First-principles data

Compound  Case  Functional  Remark  Result
self-trapped holes (a peroxide at charge +2) in amorphous InGaZnO4 (cooled at 270 K/ps)  on atoms within a few Å of an O site at the top of the valence band, originally bonded to Zn at 1.94 Å, Zn at 1.99 Å, Zn at 2.00 Å, In at 2.22 Å  HISS  a learned potential made the glass; not checked against measurements, and a related check on crystals missed; a single hole may be bound too weakly; one site in one model; includes a lasting rearrangement of the glass  correlation energy U including structural relaxation -1.11 eV
interstitially incorporated C close to where the SiO2 film meets the 4H-SiC(1-100) substrate  0.1 Å into the amorphous SiO2 from interface 1, bonded to 1 C + 1 O + 1 Si at charge +2, bonded to 1 C + 3 Si at charge -2  HSE06  one site in one model; includes a wider rearrangement of the stack; this method missed its lab check  effective U for charge state +1 -0.18 eV; effective U for charge state 0 2.05 eV; effective U for charge state -1 0.55 eV